With DFT-r2SCAN, we obtain for monoclinic ScAlTaNbO8 in Cm, No. 8 an energy of mixing from Al2TaNbO8 and Sc2TaNbO8 in the Cm structure of 33.88 meV/atom.